hexagonal gallium mononitride, beryllium-iron pair (Be_{i}–Fe_{Ga}), charge +2, spin 5/2, about Cs symmetry, nucleus: Be with 3 N at 1.66 to 1.67 Å and 6 Ga at 2.26 to 2.61 Å, part of the defect, 3.75 Å from the atom with the most spin / hybrid DFT (HSE06) / smallest-magnitude principal ⁹Be hyperfine value: -0.82 MHz / ⁹Be hyperfine tensor principal value intermediate in absolute size: -0.85 MHz / principal ⁹Be hyperfine coupling largest in magnitude: -1.63 MHz
beta-Ga2O3 (space group C2/m), Be on Ga's site next to Ge on Ga's site, charge +1, spin 1/2, on the Ga site with 4 O at a mean 1.84 Å and the Ga site with 4 O at a mean 1.84 Å, about C1 symmetry, nucleus: Be with 4 O at 1.60 to 1.90 Å, part of the defect, 1.9 Å from the atom with the most spin / hybrid DFT (HSE06) / smallest-magnitude principal ⁹Be hyperfine value: 0.22 MHz / ⁹Be hyperfine tensor principal value intermediate in absolute size: 3.57 MHz / principal ⁹Be hyperfine coupling largest in magnitude: 3.72 MHz